Calculated properties

Compound  Symmetry  System  Method  Result  experiment
BaSrIrO$_4$  I4mm  +2.4% biaxial strain in the (001) plane  SevenNet-l3i5 (machine-learned potential)  energy relative to the unstrained cell 9.986 meV/atom; mean in-plane stress, positive in tension 3.999 GPa  -
B3 aluminum antimonide  -  -4.5% biaxial strain in the (001) plane  DFT-PBE  calculated band gap 0.86 eV  unstrained AlSb (zincblende, F-43m): band gap 1.58 eV (300 K)